r2SCAN+SOC gives C₅H₁₂ClNO (space group P2₁/c) a valence spin splitting of 0.00 meV, a valence spin splitting coefficient α of 0.00 eV Å, a conduction spin splitting of 0.00 meV and a conduction spin splitting coefficient α of 0.00 eV Å.